formula & space group & case & theory & result \\
\hline
ordered Ga0.5Al0.5Sb & #115 & iridium substitutional on gallium (Ir(Ga)), ordered alloy & HSE06 & nearest-neighbour distance dNN of Ir (neighbour: Sb), charge +1 2.55 Å; off-centre displacement of the Ir atom at charge +1 0.05 Å; nearest-neighbour distance dNN of Ir (neighbour: Sb), charge 0 2.54 Å; off-centre displacement of the Ir atom at charge 0 0.24 Å; nearest-neighbour distance dNN of Ir (neighbour: Sb), charge -1 2.54 Å; off-centre displacement of the Ir atom at charge -1 0.18 Å \\
zinc-blende InSb & - & iridium substitutional on indium (Ir(In)) & r2SCAN+rVV10 & nearest-neighbour distance dNN of Ir (neighbour: Sb), charge +1 2.56 Å; off-centre displacement of the Ir atom at charge +1 0.00 Å; nearest-neighbour distance dNN of Ir (neighbour: Sb), charge 0 2.54 Å; off-centre displacement of the Ir atom at charge 0 0.15 Å \\